Calculated properties

[r2SCAN+rVV10] Y2ScGaN4 [R3m], (11-20) surface, 4.9 Å film: conduction band minimum below the vacuum level = 2.8 eV
[PBEsol] Pd, (311) film, thickness: approx. 10 Å: density of states within about 0.2 eV of the Fermi energy = 2.134 states/eV per atom
[PBE] RbKAl2F8 [Cmmm] (remark: doubtful: it includes the strain energy of another functional's geometry): ΔE_mix vs. P4/mbm KAlF₄ and P4/mbm RbAlF₄ = 1.164 meV atom⁻¹
[LDA] ZnMgRb₂H₆ [Fm3̄m, no. 225]: E_form = -0.3 eV atom⁻¹